Bi$_{3}$InSn$_{2}$Se$_{8}$ (space group C2/m, No. 12), p-type conduction; r2SCAN + SOC (remark: The undoped crystal's own electrons and holes change the coefficient by 10 μV/K or more up to 10²⁰ per cm³ at 300 K, up to 10²⁰ at 600 K and up to 10²¹ at 900 K, and the second set's often at heavier doping and lower temperature too. Those values, of which some even have their sign reversed, hang on the gap, and on giving electrons and holes the same relaxation time. r2SCAN usually makes a gap too narrow. HSE06 gives these bands a gap of 0.08 eV); S (300 K, doping 1e+19 cm⁻³) 21 μV K⁻¹